1. Mn3AuN (Pm-3m): MACE-MPA-0 (machine-learned potential) (remark: not the ground state) energy of formation -0.2 eV per atom
2. SrSc2HfO6 (P-3m1): r²SCAN energy of formation -3.6 eV per atom
3. monoclinic ordered Cd0.5Hg0.5S0.25Se0.75 (#6): WC (remark: doubtful: it includes the strain energy of another functional's geometry) energy of formation -0.4 eV per atom
4. SrAg2GaSi (I4mm): PBEsol energy of formation -0.3 eV per atom
5. ZnGaPO (Pca21): SevenNet-l3i5 (machine-learned potential) energy of formation -0.8 eV per atom
6. hexagonal AgSnZn (#186): r²SCAN energy of formation 0.1 eV per atom
7. tetragonal IrTi2 (#140): AM05 energy of formation -0.5 eV per atom
8. orthorhombic BiSb3Sc4 (#65): AM05 energy of formation -0.9 eV per atom
9. rhombohedral AsGa2Te (#166): PBEsol energy of formation -0.1 eV per atom
10. hexagonal AlPtTi (#194): r2SCAN+SOC energy of formation -1.0 eV per atom
11. tetragonal AgO4VZn (#82): PBEsol energy of formation -1.6 eV per atom
12. ilmenite-type CdO3Sn: SevenNet-0 (machine-learned potential) energy of formation -1.5 eV per atom